Computed values

1. copper cadmium indium sulfide CuCd2InS4 (I-42m): DFT (PBEsol) (remark: doubtful: the gap is so narrow that the bands may be inverted) hole effective mass m_h* harmonically averaged over directions 0.192 mₑ
2. intermetallic Ta5Co (P4/mmm): DFT (r2SCAN) volume 16.7 Å³ per atom
3. AsGa4P2Sb (Pmm2), at the lattice parameters of Al4P2AsSb: DFT (r2SCAN) effective mass of electrons 0.09 mₑ
4. O2SY2 (C2/c): DFT (r2SCAN) lowest optical-branch frequency at the BZ center (negative for an imaginary mode) 80.43 cm-1, mean high-frequency relative permittivity 4.813, mean long-wavelength refractive index 2.194; vs expt.: O2SY2 (P-3m1): refractive index 2.15